Crystal  Case  Theory  Remark  ΔE_ZPE at the TS (vs. free gas + empty glass) [eV]
amorphous-phase As2Se3  reaction Se-Se + HCl → Se-Cl + H-Se of one molecule with one Se-Se bond, representative 2.33 Å Se–Se bond, attacked Se with 1 Se + 1 As neighbours, leaving Se with 1 Se + 1 As at 108° to the bond  r2SCAN+rVV10  a learned potential made the glass; the highest of 2 saddles; a higher saddle may lie on the way  0.03